Calculated properties

Crystal, Functional, Remark, Result
Ag(111) on CuAlO2(01−12) (delafossite structure), r²SCAN+rVV10 with HSE06 band edges, -, barrier height Φ_Bn 1.56 eV
a-ZrO2 covered by crystalline Ir, r²SCAN with HSE06 band edges, a learned potential made the glass; doubtful, barrier height Φ_Bp 3.021 eV